Cs2FeAlO4 (F-43m) | r2SCAN+U | density 4.70 g/cm³
Zr6RhGa2 (P-62m) | r²SCAN | density 7.16 g/cm³ | energy above competing phases 12 meV/atom | cohesive energy 5.57 eV/atom | states at Fermi level 1.12 per eV per atom
NbZnAl2 (P4/mmm) | r²SCAN | density 5.76 g/cm³ | energy above competing phases 69 meV/atom | cohesive energy 4.11 eV/atom | states at Fermi level 0.37 per eV per atom
Ti3NbN4 (Cmmm) | r²SCAN | density 6.19 g/cm³ | energy above competing phases 54 meV/atom | cohesive energy 6.69 eV/atom | states at Fermi level 0.42 per eV per atom
ScSi (Pnma) | r²SCAN | density 3.36 g/cm³ | energy above competing phases -76 meV/atom | cohesive energy 5.21 eV/atom | states at Fermi level 0.47 per eV per atom [expt.: ScSi (Cmcm): density 3.363 g/cm³ (X-ray)]
MgMoN2 (P-6m2) | r²SCAN | density 6.35 g/cm³ | energy above competing phases 21 meV/atom | cohesive energy 5.27 eV/atom
Cu2Ti5O12 (P21/c) | r2SCAN+U+rVV10 | density 4.79 g/cm³ | energy above competing phases 68 meV/atom
BaCN2 (R3c) | r²SCAN | density 3.71 g/cm³ | energy above competing phases 50 meV/atom | cohesive energy 5.69 eV/atom [expt.: BaCN2 (orthorhombic, Pn21a or Pnma): density 3.11 g/cm³ (single crystal, X-ray density, X-ray diffraction)]
NaCa3AlAs2Se2 (C2/c) | r2SCAN+rVV10 | density 3.63 g/cm³ | energy above competing phases 22 meV/atom | cohesive energy 4.10 eV/atom
Ba3BeO4 (R-3c) | r²SCAN | density 5.73 g/cm³ | energy above competing phases -19 meV/atom | cohesive energy 5.50 eV/atom
ZrTe (P-6m2) | r²SCAN | density 7.49 g/cm³ | cohesive energy 5.02 eV/atom | states at Fermi level 0.124 per eV per atom
SrTm2Se4 (Pnma) | r2SCAN+rVV10 | density 6.62 g/cm³ | energy above competing phases -36 meV/atom
CuTa16Mo7O48 (C2/m) | r2SCAN+U | density 8.53 g/cm³ | energy above competing phases 149 meV/atom
Na2CrGe8Te11 (P1) | r²SCAN | density 5.71 g/cm³ | energy above competing phases 84 meV/atom | cohesive energy 3.00 eV/atom | states at Fermi level 0.32 per eV per atom
BaHf8C4O8 (P-3m1) | r²SCAN | density 8.83 g/cm³ | energy above competing phases 143 meV/atom | cohesive energy 7.57 eV/atom | states at Fermi level 0.16 per eV per atom
SrCd11Zn11BeO24 (P1) | B3LYP | density 5.92 g/cm³
ScFe2Ge (I4/mmm) | r²SCAN | density 6.42 g/cm³ | energy above competing phases 361 meV/atom | cohesive energy 4.40 eV/atom | states at Fermi level 0.61 per eV per atom
GdSn22NbO48 (Cmm2) | r²SCAN | density 6.85 g/cm³ | energy above competing phases 23 meV/atom | cohesive energy 5.01 eV/atom
KLa3Te4 (R-3m) | r2SCAN+rVV10 | density 5.59 g/cm³ | energy above competing phases 6 meV/atom | cohesive energy 4.74 eV/atom | states at Fermi level 0.46 per eV per atom
YIr3B (Cm) | GGA-PBEsol | density 15.09 g/cm³ | energy above competing phases 27 meV/atom | states at Fermi level 0.49 per eV per atom
Hf2O(AsO4)2 (C2/m) | r²SCAN | density 5.94 g/cm³ | energy above competing phases -16 meV/atom | cohesive energy 5.87 eV/atom
Co2Ni2Zn (I4/mmm) | r²SCAN | density 9.03 g/cm³ | energy above competing phases 38 meV/atom | cohesive energy 4.12 eV/atom | states at Fermi level 0.57 per eV per atom
Sc2S3 (Fddd) | r²SCAN | density 2.89 g/cm³ | cohesive energy 5.58 eV/atom [expt.: density 2.91 g/cm³, cohesive energy 5.71 eV per atom (heats of formation)]
ScSeCl (Pmmn) | r2SCAN+D4 | density 3.54 g/cm³ | energy above competing phases 13 meV/atom